At the PET-OMAD-S+D3(BJ) (machine-learned potential) level, In₂TeSe [R3m] shows a lowest optical phonon at the zone centre (negative if imaginary) of 34.56 cm⁻¹.
According to PET-MAD-S 1.6 (machine-learned potential), fluorite-type nickel disilicide (under an applied pressure of 4 GPa) has a lowest optical phonon at the zone centre (negative if imaginary) of 339.1 cm⁻¹.
At the LDA level, InTiP₂ [P4/mmm] shows a lowest optical phonon at the zone centre (negative if imaginary) of -79.89 cm⁻¹.
At the PBEsol level, MgGeN₂ (magnesium germanium nitride) [R-3m] shows a lowest optical phonon at the zone centre (negative if imaginary) of 213.7 cm⁻¹, a mean electronic relative permittivity of 6.330, a long-wavelength refractive index (mean over directions) of 2.516 and a birefringence (extraordinary less ordinary index) of -0.204.
According to r2SCAN, gamma-molybdenum monocarbide [P-6m2] has a lowest optical phonon at the zone centre (negative if imaginary) of 500.9 cm⁻¹.
According to PBEsol, TiZrHf₂O₈ [P-42m] has a lowest optical phonon at the zone centre (negative if imaginary) of 101.1 cm⁻¹.
According to CHGNet 0.3.0+D3(BJ) (machine-learned potential), perovskite potassium nickel trifluoride ((001) biaxial strain, ε = +0.8%) has a lowest optical phonon at the zone centre (negative if imaginary) of 107.0 cm⁻¹.
According to r2SCAN, ZrTa2C3 [P-3m1] (+2.4% uniaxial strain along [0001]) has a lowest optical phonon at the zone centre (negative if imaginary) of 88.65 cm⁻¹.